DFT results

1. ordered Mg0.5Zn0.5Cl2 [Pc, No. 7]: SevenNet-l3i5 (machine-learned potential) VRH shear modulus G 3.69 GPa, polycrystalline Young's modulus (Hill) 8.78 GPa, maximum zone-centre phonon frequency ω_max of the modelled cell 351.8 1/cm, mixing energy relative to ZnCl2 and MgCl2 in the Pna21 structure 3.493 meV atom⁻¹, Poisson's ratio ν_H in the Hill approximation 0.189, polycrystalline P-wave velocity 2.174 km/s
2. Al4N2SbP [Pm]: MACE-MPA-0 (machine-learned potential) VRH shear modulus G 38.56 GPa, polycrystalline Young's modulus (Hill) 103.5 GPa, maximum zone-centre phonon frequency ω_max of the modelled cell 585.5 1/cm, Poisson's ratio ν_H in the Hill approximation 0.342, polycrystalline P-wave velocity 6.613 km/s, aggregate shear-wave velocity V_S 3.244 km/s